Calculated properties

crystal	space group	theory	lowest intraband plasma frequency over all polarization directions [eV]	intraband plasma frequency maximised over crystal directions [eV]	plasma frequency along the a axis [eV]	intraband plasma frequency for b-axis polarisation [eV]	ħω_p,c [eV]	square root of the Fermi-surface average of v_F² [10⁵ m/s]
SnIn₃Ni₂O₈	C2/m, no. 12	DFT-r2SCAN	2.34	2.61	2.53	2.61	2.39	4.35
K3C4S	R-3m	r2SCAN+rVV10	0.02	2.88	2.88	2.88	0.02	5.84
LiY2Mg2AlB12	Pnma	DFT-r2SCAN	1.43	4.80	1.43	1.62	4.80	5.54
AlFe₅S₈	F4̄3m, no. 216	DFT-r2SCAN	1.30	1.30	1.30	1.30	1.30	1.19